Calculated properties

According to DFT (PBE), a tin-for-indium substitution in Hf2InC MAX phase (with 25% tin and +1.5% equibiaxial strain parallel to (0001) in the ordered crystal's frame) has an a-axis lattice constant of 3.374 Å, a unit cell dimension c of 14.66 Å, an average nearest-neighbor distance at the 12-coordinate dopant site of 3.229 Å and an atomic volume change ΔΩ/Ω0 of -0.682 %.

At the DFT (PBEsol) level, a (11-20) thin film of TaC (~8 Å thick) shows an a-axis lattice constant of 2.855 Å, a lattice constant b of 5.239 Å, an average nearest-neighbor distance of 2.138 Å and a separation of the outermost nuclei along the surface normal of 5.821 Å.

At the DFT (PBE) level, Ti4C3N [Pm-3m, #221] shows an a-axis lattice constant of 4.309 Å.

At the DFT (r2SCAN) level, a sulfur-for-selenium substitution in rock salt PbSe [Fm-3m, #225] (site fraction 1/16) shows an a-axis lattice constant of 6.170 Å, an average nearest-neighbor distance at the 6-coordinate dopant site of 3.038 Å and an atomic volume change ΔΩ/Ω0 of -0.589 %.

In the lab, AlSb (F-43m) shows a = 6.136 Å (zincblende, 298 K) and a density of 4.26 g/cm³ (300 K). At the DFT (PBE) level, AlSb shows an a-axis lattice constant of 6.218 Å, a calculated density of 4.109 g/cm³, an average nearest-neighbor distance of 2.693 Å and an average nearest-neighbor distance around Sb (CN = 4) of 2.693 Å.

According to DFT (PBE), a nitrogen-for-oxygen substitution (site 5 of 6) in ordered Mg0.5Zn0.5O [Cm, #8] (5.56% N doping) has an a-axis lattice constant of 11.84 Å, a lattice constant b of 3.322 Å, a unit cell dimension c of 7.756 Å, an average nearest-neighbor distance at the 4-coordinate dopant site of 2.034 Å and an atomic volume change ΔΩ/Ω0 of 0.582 %.

At the DFT (PBEsol) level, S substituting for P (next to 1 P) in CuPt-ordered InGaP2 [R3m] (1 in 14) shows an a-axis lattice constant of 3.967 Å, a unit cell dimension c of 20.10 Å, an avg. dopant–NN distance of 2.309 Å and an atomic volume change ΔΩ/Ω0 of 0.263 %.

According to DFT (PBEsol), a hafnium-for-lanthanum substitution in La2ZnTiO6 [R-3, #148] (site fraction 1/6) has an a-axis lattice constant of 5.577 Å, a unit cell dimension c of 13.50 Å, an average nearest-neighbor distance at the 3-coordinate dopant site of 2.065 Å and an atomic volume change ΔΩ/Ω0 of 0.181 %.

In the lab, AuSb2 (Pa-3) shows a = 6.66 Å (cP12). At the DFT (r2SCAN) level, pyrite-type AuSb2 shows an a-axis lattice constant of 6.733 Å.

According to DFT (LDA), AlB5N6 [Cm, #8] has an a-axis lattice constant of 13.81 Å, a lattice constant b of 2.615 Å and a unit cell dimension c of 4.301 Å.

At the DFT (PBE) level, Pb substituting for Ga (site 2 of 5) in Ga5P3As2 [R3m] (1 in 15) shows an a-axis lattice constant of 4.002 Å, a unit cell dimension c of 49.07 Å, an average nearest-neighbor distance at the 4-coordinate dopant site of 2.716 Å and an atomic volume change ΔΩ/Ω0 of 3.336 %.

At the DFT (PBE) level, Hf3CoPd2Ge3 [Amm2, #38] shows an a-axis lattice constant of 3.863 Å, a lattice constant b of 11.78 Å, a unit cell dimension c of 6.539 Å, a calculated density of 11.44 g/cm³, an average nearest-neighbor distance of 2.565 Å and a smallest interatomic separation of 2.434 Å.

According to DFT (PBEsol), a (110) thin film of FeRh (~8 Å thick) has an a-axis lattice constant of 2.966 Å, a lattice constant b of 4.195 Å, an average nearest-neighbor distance of 2.527 Å and a separation of the outermost nuclei along the surface normal of 6.385 Å.

At the DFT (PBEsol) level, SiO2 [I-4, #82] shows an a-axis lattice constant of 8.771 Å and a unit cell dimension c of 5.025 Å.

At the rVV10 level, Ge2SbGaTe5 [P3m1, #156] shows an a-axis lattice constant of 4.272 Å, a unit cell dimension c of 17.07 Å, a calculated density of 6.001 g/cm³, an average nearest-neighbor distance of 2.965 Å and an average nearest-neighbor distance around Ge (CN = 6) of 3.027 Å.

According to rVV10, ordered W0.75Mo0.25S2 [P-6m2, #187] has an a-axis lattice constant of 3.214 Å and a unit cell dimension c of 24.93 Å.

According to DFT (PBE), a cadmium-for-gallium substitution (next to 3 As and 1 Sb) in ordered GaAs0.5Sb0.5 [P3m1, #156] (site fraction 1/18) has an a-axis lattice constant of 4.227 Å, a unit cell dimension c of 7.001 Å, an average nearest-neighbor distance at the 4-coordinate dopant site of 2.701 Å and an atomic volume change ΔΩ/Ω0 of 0.757 %.

At the DFT (PBEsol) level, TiTaGeSi3 [C2, #5] shows an a-axis lattice constant of 4.818 Å, a lattice constant b of 8.323 Å, a unit cell dimension c of 4.947 Å, a calculated density of 7.389 g/cm³, an average nearest-neighbor distance of 2.555 Å and an angle β between the conventional lattice vectors a and c of 119.1 deg.

According to DFT (PBE), a zinc-for-aluminum substitution in ordered Ga0.5Al0.5P0.5Sb0.5 [R3m, #160] (site fraction 1/7) has an a-axis lattice constant of 4.096 Å, a unit cell dimension c of 20.58 Å, an average nearest-neighbor distance at the 4-coordinate dopant site of 2.524 Å and an atomic volume change ΔΩ/Ω0 of -0.707 %.

According to DFT (PBEsol), ordered In0.5Ga0.5N [P3m1, #156] (at a (0001) biaxial strain of +2.4%, indices referred to the ordered structure's axes) has an a-axis lattice constant of 3.435 Å and a unit cell dimension c of 10.84 Å.

At the DFT (LDA) level, a chlorine-for-sulfur substitution in Li2SrGeS4 [I-42m, #121] (biaxial ε∥ = +0.8% on (001), 25% Cl) shows an a-axis lattice constant of 6.503 Å, a unit cell dimension c of 7.702 Å, an average nearest-neighbor distance at the 3-coordinate dopant site of 2.519 Å and an atomic volume change ΔΩ/Ω0 of 2.213 %.

At the DFT (PBE) level, Si7Ge6Sn [Cm, #8] shows an a-axis lattice constant of 6.943 Å, a lattice constant b of 4.008 Å and a unit cell dimension c of 23.05 Å.

At the DFT (PBE) level, a two-dimensional crystal of Sb2Se2Te (biaxially strained in-plane by -1.5%) shows an a-axis lattice constant of 4.078 Å and a separation of the outermost nuclei along the surface normal of 7.112 Å.

At the DFT (PBE) level, Ba2MnO3 [C2/c, #15] (remark: not the ground state) shows an a-axis lattice constant of 5.948 Å, a lattice constant b of 11.57 Å, a unit cell dimension c of 12.70 Å, a calculated density of 5.748 g/cm³, an average nearest-neighbor distance of 2.244 Å and an angle β between the conventional lattice vectors a and c of 93.22 deg.

At the PBE+D3(BJ) level, an antimony-for-tellurium substitution in Hf2ZrSe5Te [P3m1, #156] (site fraction 1/4) shows an a-axis lattice constant of 3.724 Å, a unit cell dimension c of 18.53 Å, an average nearest-neighbor distance at the 3-coordinate dopant site of 2.955 Å and an atomic volume change ΔΩ/Ω0 of -0.728 %.

At the DFT (r2SCAN) level, Ag3Cu2In [P-6m2, #187] shows an a-axis lattice constant of 2.936 Å and a unit cell dimension c of 13.24 Å.

According to DFT (PBE), a lead-for-lithium substitution (next to 2 Br and 4 Cl) in ordered LiCl0.5Br0.5 [P4/mmm, #123] (site fraction 1/16) has an a-axis lattice constant of 3.756 Å, a unit cell dimension c of 6.240 Å, an average nearest-neighbor distance at the 6-coordinate dopant site of 3.145 Å and an atomic volume change ΔΩ/Ω0 of 15.58 %.

At the DFT (PBE) level, a palladium-for-platinum substitution in Pt2Si3 [P63/mmc, #194] (site fraction 1/12) shows an a-axis lattice constant of 3.936 Å, a unit cell dimension c of 12.11 Å, an average nearest-neighbor distance at the 8-coordinate dopant site of 2.558 Å and an atomic volume change ΔΩ/Ω0 of -0.079 %.

According to DFT (PBE), CrNbO4 [I41md, #109] has an a-axis lattice constant of 6.646 Å, a unit cell dimension c of 6.013 Å, a calculated density of 5.224 g/cm³, an average nearest-neighbor distance of 1.946 Å and a smallest interatomic separation of 1.926 Å.

According to DFT (PBE), ordered K0.5Na0.5LiSe [P4mm, #99] (biaxially strained by +1% in the (001) plane) has an a-axis lattice constant of 4.409 Å and a unit cell dimension c of 7.110 Å.

According to PBE+D3(BJ), an indium-for-tin substitution in ordered Sn0.5Ge0.5S2 [P3m1, #156] (site fraction 1/4) has an a-axis lattice constant of 3.540 Å, a unit cell dimension c of 11.43 Å, an average nearest-neighbor distance at the 6-coordinate dopant site of 2.583 Å and an atomic volume change ΔΩ/Ω0 of -1.208 %.

According to DFT (r2SCAN), Mg2ZrO4 [I-42d, #122] has an a-axis lattice constant of 7.267 Å and a unit cell dimension c of 7.182 Å.